thermal ALD of Ir on Ir(111) from Ir(Me-amd)(CO)2, then O2, then H2, doses: 10 Pa for 2 s then 100 Pa for 10 s then 100 Pa for 10 s, with 5 s purges, Me-amd: N,N'-dimethylacetamidinate | a mean-field microkinetic model on rev-vdW-DF2 (worse than guessing on published processes) (remark: this model missed its lab check; the model has no sink for the precursor's carbon, so any that stays limits growth; no growth of Ir; that may be false, as this functional puts deposition too far uphill) | net Ir deposition per ALD cycle at 100 °C 0.12 atoms/nm²
IrCl(CO)3/SiHCl3/H2 thermal ALD process for IrSi on Si-terminated IrSi(011) (b < a < c), doses: 10 Pa for 2 s then 100 Pa for 10 s then 100 Pa for 10 s, with 5 s purges | a mean-field microkinetic model on optB88-vdW//rev-vdW-DF2 (worse than guessing on published processes) (remark: this model missed its lab check; growth from the precursor alone may be false; the model has no sink for the precursor's carbon, so any that stays limits growth; some by-products' volatility is assumed; no growth of IrSi; that may be false, as this functional puts deposition too far uphill; not yet steady) | net Ir deposition per ALD cycle at 100 °C 0.0059 atoms/nm² | net Si deposition per ALD cycle at 100 °C 0.00 atoms/nm²